Within r²SCAN+rVV10, CsK<sub>2</sub>SnBS<sub>5</sub> (space group C2/c) is found to have a density of 2.97 g/cm³, an energy above competing phases of 21 meV/atom and a cohesive energy of 3.84 eV/atom. Within r2SCAN, ScTiPd<sub>2</sub> (space group Fm-3m) is found to have a bulk modulus of 137 GPa. Lu<sub>3</sub>HfV<sub>4</sub>O<sub>12</sub> (space group P2<sub>1</sub>/m) was studied in r²SCAN+U, where its volume equals 10.9 Å³ per atom. CaHf<sub>3</sub>O<sub>7</sub> (space group R-3m) was studied in r2SCAN, where its calculated band gap equals 3.61 eV. Within r²SCANh, Y<sub>11</sub>AgGa<sub>20</sub>O<sub>48</sub> (space group C2) is found to have a calculated band gap of 1.55 eV. BaHfTi<sub>3</sub>N<sub>5</sub> (space group Cmcm) was studied in r2SCAN, where its net moment equals 0.00 μB per atom. Within r²SCAN+rVV10, ScCr<sub>6</sub>Te<sub>8</sub> (space group P-3m1) is found to have an energy of formation of -0.56 eV per atom. CaInB<sub>3</sub>O<sub>7</sub> (space group Cmme) was studied in HSE06, where its net moment equals 0.00 μB per atom. BaIrSn<sub>3</sub> (space group I4mm) was studied in r2SCAN, where its volume equals 26.7 Å³ per atom. Al3VO6 (space group R3) was studied in HSE06, where its bulk modulus in HSE06 equals 249 GPa, its shear modulus in HSE06 equals 129 GPa and its Young's modulus in HSE06 equals 330 GPa. Within r2SCAN, BaCaH<sub>4</sub> (space group P2<sub>1</sub>/m) is found to have a density of 3.33 g/cm³, an energy above competing phases of 46 meV/atom and a cohesive energy of 2.85 eV/atom. LiBa<sub>3</sub>SiTe<sub>4</sub>I<sub>3</sub> (space group P6<sub>3</sub>) was studied in HSE06, where its net moment equals 0.00 μB per atom. Ba<sub>2</sub>LaO<sub>3</sub> (space group Immm) was studied in r²SCAN+rVV10, where its calculated band gap equals 0.00 eV. Mn<sub>2</sub>TiO<sub>6</sub> (space group P4<sub>2</sub>/mnm) was studied in r²SCAN+U, where its density equals 4.85 g/cm³ and its energy above competing phases equals 15 meV/atom. Ca15Eu(O2)16 (space group I4/mmm) was studied in PBE0, where its energy of formation equals -1.90 eV per atom. BaAg<sub>2</sub>GeS<sub>4</sub> (space group I-42m) was studied in r²SCAN+rVV10, where its net moment equals 0.00 μB per atom.